Computed values

When Ag2Sb2Se3S3 [Cm] is calculated with r²SCAN (remark: doubtful: the cell and its end members may not have kept one structure), the ΔH_mix relative to AgSbSe3 (Cmcm) and AgSbS3 (Cmcm) is 8.986 meV atom⁻¹.
When BaSr3Mg2As4 [Cm, #8] (+1.5% uniaxial deformation along [001], cell otherwise fixed) is calculated with r²SCAN, the energy relative to the unstrained structure is 1.316 meV atom⁻¹ and the σ (uniaxial, tension positive) is 0.932 GPa.